DFT (r2SCAN) run on orthorhombic molybdenum disilicide (MoSi2) (Pnma) finished: K0 = 204 GPa [measured: MoSi2 (I4/mmm): bulk modulus 210 GPa]
DFT (r2SCAN) run on orthorhombic gallium tantalate (GaTaO4) (Pnc2) finished: mean atomic volume = 10.6 Å^3/atom
derived from AMSET without the carriers' screening of phonons (r²SCAN's bands fitted to HSE06's, with spin-orbit coupling), and from the phonons' Boltzmann equation (r²SCAN+rVV10) run on NaMgBi (P4/nmm), temperature: 300 finished: peak p-type ZT at 900 K with the lattice thermal conductivity scaled from 300 K = 0.83
DFT (r2SCAN) run on tetragonal beryllium silicon nitride (BeSiN2) (P-42c) finished: r2SCAN-calculated ε_inf = 4.28
r²SCAN with the gap of HSE06, with independent particles run on monoclinic CaAl2S3 (C2/m) finished: film extinction coefficient at 193 nm = 1.40, film refractive index at 193 nm = 2.56
DFT (r2SCAN) run on monoclinic AgCuO2 (P21/c), (001) slab finished: electron work function = 5.50 eV
DFT (r2SCAN) run on tetragonal BeGaBO4 (I-4) finished: r2SCAN-BTE phonon thermal conductivity at room temperature, maximised over all directions = 47.42 W/m·K, r2SCAN lattice thermal conductivity to linear CTE ratio κL/α at room temperature = 14.13 MW/m
DFT (r2SCAN) run on tetragonal Ta4FeP (P4/mcc) finished: elastic shear modulus = 119 GPa, Young's modulus = 303 GPa
DFT (PBEsol) run on tetragonal Mo2TcGe (P42/mmc), (110) slab finished: specific surface energy = 2.32 J/m2
r²SCAN+rVV10 run on monoclinic Li2BiSbSe4 (P2/m) finished: crystallographic density Dx = 5.86 g/cc, energy above the lowest-energy combination of other phases = 6 meV/atom, crystal binding energy relative to isolated atoms = 3.18 eV atom⁻¹
hybrid DFT (HSE06) run on rhombohedral ZnBe3Se4 (R3m) finished: total magnetic moment per atom = 0.00 Bohr magnetons per atom
DFT (r2SCAN) run on tetragonal TiFeRhAl (P42/mmc) finished: elastic shear modulus = 133 GPa, Young's modulus = 324 GPa
DFT (r2SCAN) run on rhombohedral YFe3RhAs12 (R-3), temperature: 300 finished: r2SCAN-BTE phonon thermal conductivity at room temperature, maximised over all directions = 1.80 W/m·K, κL (avg., isotopically pure, 300 K, r2SCAN-BTE) = 1.76 W/m·K, four-phonon contribution to the total scattering rate of heat-carrying phonons at room temperature (BTE, r2SCAN) = 16.4 %, phonon mean-free-path at a normalised accumulated thermal conductivity of 0.5 at room temperature (Peierls–Boltzmann equation, r²SCAN) = 3.4 nm, lattice thermal conductivity κa at room temperature from r2SCAN BTE calculations = 1.72 W/m·K, r2SCAN lattice thermal conductivity κL in the b direction at room temperature from the phonon Boltzmann equation = 1.72 W/m·K
DFT (PBEsol) run on rhombohedral RuRh3 (R-3m) finished: elastic shear modulus = 185 GPa, Young's modulus = 463 GPa
DFT (r2SCAN) run on LuAu2ScSe2S2 (Pmc21), (110) surface finished: specific surface energy = 0.48 J/m2
HSE06+D3 run on tetragonal ZnInGaSnP4 (I-4) finished: calculated minimum direct band gap = 2.04 eV, calculated electronic band gap Eg with SOC included = 2.00 eV, crystallographic density Dx = 4.65 g/cc, energy above the lowest-energy combination of other phases = 7 meV/atom